- CuInPI [I212121], neutral Cu vacancy, 32-atom cell, from the pure elements: LDA (remark: doubtful: it includes the strain energy of another functional's geometry) ΔEf 0.88 eV
- SrHfSbBi [R3m], (11-20) surface, 6.4 Å film: PET-MAD-S 1.6 (machine-learned potential) E_surf 0.87 J m-2